Computed values

At the r2SCAN level, Ba2Pt12Ga7 [P-6] shows a resistivity–mean free path product along the worst axis of 29.5 ×10⁻¹⁶ Ω m².